Calculated properties

According to r²SCAN + defect scattering theory, Sb on Si's site near Si on Co's site in CoSi2 [Fm-3m] (remark: not checked against measurements; probably only metastable against splitting into two defects) has a specific residual resistivity (dilute limit) of 8.80 μΩ cm per at.%.